When Li2PtH2 in Immm is calculated with HSE06 + SOC, the undoped electrical conductivity over relaxation time along the a axis at 300 K is 590 ×10¹⁸ per Ω m s, the undoped electrical conductivity over relaxation time along the a axis at 600 K is 580 ×10¹⁸ per Ω m s, the undoped electrical conductivity over relaxation time along the a axis at 900 K is 570 ×10¹⁸ per Ω m s, the b-axis electrical conductivity per relaxation time σ/τ of the undoped material at 300 K is 500 ×10¹⁸ per Ω m s, the b-axis electrical conductivity per relaxation time σ/τ of the undoped material at 600 K is 500 ×10¹⁸ per Ω m s and the b-axis electrical conductivity per relaxation time σ/τ of the undoped material at 900 K is 510 ×10¹⁸ per Ω m s.
We ran HSE06 + SOC on holes in CuAu-ordered copper indium telluride and found that its Seebeck coefficient (1e+18 cm⁻³ doping, 300 K) is 417 μV K⁻¹, its Seebeck coefficient (1e+19 cm⁻³ doping, 300 K) is 235 μV K⁻¹, its Seebeck coefficient (1e+20 cm⁻³ doping, 300 K) is 91 μV K⁻¹ and its Seebeck coefficient (1e+21 cm⁻³ doping, 300 K) is 28 μV K⁻¹.
When electron carriers in La3NbO7 in Cmcm is calculated with HSE06 + SOC, the largest ratio of power factor to scattering time at 300 K is 15 ×10¹⁰ W/(m K² s), the largest ratio of power factor to scattering time at 600 K is 24 ×10¹⁰ W/(m K² s) and the largest ratio of power factor to scattering time at 900 K is 33 ×10¹⁰ W/(m K² s).
We ran r2SCAN+rVV10 on Cd3Zn2TeSe4 in Imm2 (remark: without LO-TO splitting) and found that its ω_max(Γ) is 220 cm-1.
When vanadium(IV) carbonate in P2_1/c (temperature: 300 K) is calculated with r2SCAN+U, the cutoff frequency for 50% of the phonon heat transport is 78 cm-1 and the cutoff frequency for 90% of the phonon heat transport is 237 cm-1.
When electron carriers in LuYO2(O2) in Cm is calculated with r2SCAN + SOC, the Seebeck coefficient (1e+18 cm⁻³ doping, 300 K) is -761 μV K⁻¹, the Seebeck coefficient (1e+19 cm⁻³ doping, 300 K) is -562 μV K⁻¹, the Seebeck coefficient (1e+20 cm⁻³ doping, 300 K) is -364 μV K⁻¹ and the Seebeck coefficient (1e+21 cm⁻³ doping, 300 K) is -170 μV K⁻¹.
We ran r2SCAN on tristrontium tungstate in R-3 (temperature: 300 K) and found that its κ_L is 5.3 W/m-K, its isotopically pure lattice thermal conductivity is 5.3 W/m-K, its κ_lat (grain size 100 nm) is 3.1 W/m-K, its lattice component of thermal diffusivity is 2.5 mm²/s, its heat capacity at constant volume (C_v) is 2.10 MJ/(m³ K) and its heat-capacity-weighted anharmonic linewidth (% of frequency) is 2.3.
When BaCuScTe2Se in Cmcm is calculated with r2SCAN+rVV10, the u_rms(Se) along a at 298 K is 0.092 angstrom, the root mean square displacement (RMSD) of Se along the crystallographic b axis at 298 K is 0.100 angstrom and the root-mean-square displacement of selenium along the c axis at 298 K is 0.090 angstrom.
We ran r2SCAN on zinc-blende BeS in F-43m (remark: signs depend on the cell's orientation) and found that its piezoelectric constant e14 is -0.24 C/m².
We ran r2SCAN on Sr5Al2F16 in Ccce and found that its distance to the convex hull is 0.0 meV/atom, its cohesive energy per atom is 5.44 eV atom⁻¹ and its density ρ is 4.03 g cm⁻³.
When Ti4NbC4 in I4/m is calculated with r2SCAN, the unscreened plasma frequency is 3.7 eV, the square root of the mean-square Fermi velocity is 0.37 ×10⁶ m/s, the ħω_ln is 34 meV, the α²F(ω)/ω-weighted RMS phonon energy is 48 meV, the λ⟨ω²⟩ is 1100 meV² and the λ-weighted median phonon energy is 36 meV.
We ran HSE06 + SOC on electron carriers in BiInAl2S6 in C2/c and found that its Seebeck coefficient (1e+18 cm⁻³ doping, 900 K) is -679 μV K⁻¹, its Seebeck coefficient (1e+19 cm⁻³ doping, 900 K) is -481 μV K⁻¹, its Seebeck coefficient (1e+20 cm⁻³ doping, 900 K) is -285 μV K⁻¹ and its Seebeck coefficient (1e+21 cm⁻³ doping, 900 K) is -103 μV K⁻¹.